MS1 predicts that ullmannite-type IrBiSe (uniaxial strain ε = +1.6% along [111]) has a calculated smallest direct gap of 1.097 eV.
PBEsol predicts that V2PdNi3 in P4/mmm has a lowest optical phonon at the zone centre (negative if imaginary) of 97.45 cm⁻¹.
PET-OMat-S (machine-learned potential) predicts that MnPdPtNi in Pmmm has a lowest optical phonon at the zone centre (negative if imaginary) of 119.8 cm⁻¹.
TPSS gives MnPtCoSn in F4̄3m, #216 a density of states within about 0.2 eV of the Fermi level of 0.561 states/eV per atom, a mean Fermi velocity of 3.961 10⁵ m/s, a spin polarisation near the Fermi level of -40.10 % and a largest spin moment on one atom of 3.714 μB.
SCAN+rVV10 predicts that β-PbO (at 1 gigapascals) has a calculated band gap of 2.26 eV. Experiment gives PbO (orthorhombic, Pbcm) at ambient pressure a band gap of 2.67 eV (300 K, indirect).
rev-vdW-DF2 predicts that In5GaSe6 in Cm has a volume of 29.0 Å³/atom.
EAM (force field) predicts that Al₃W₃Mo₂ in Cmm2, #35 (remark: doubtful: it relaxed to a cell whose proportions differ from the given one's by over 8%; without LO-TO splitting) has a highest zone-center phonon frequency of 268 cm-1.
WC gives KIn₂TiCl₆ in R3, #146 a net magnetic moment of 0.10 μB/atom.
PET-OMat-S (machine-learned potential) gives Ca₂In₃Cu₂ in C2/m, #12 a shear modulus (Hill average) of 21.17 GPa, a Young's modulus (Hill average) of 55.42 GPa, a Poisson's ratio (Hill average) of 0.309, a longitudinal speed of sound in a polycrystal of 3.672 km/s, a transverse speed of sound in a polycrystal of 1.930 km/s and an elastic Debye temperature of 225.8 K.
PBEsol gives Ti6Al2O in P-3m1 (remark: without LO-TO splitting) a highest zone-center phonon frequency of 493 cm-1.
HSE06 predicts that Cs₂ReF₆ in P3̄m1, #164 ((0001)-plane biaxial strain: +0.75%) has a net magnetic moment of 0.33 μB/atom.
SCAN predicts that MgHg₃S₃Te in P3m1, #156 (remark: doubtful: it includes the strain energy of another functional's geometry) has a formation energy of -0.47 eV/atom.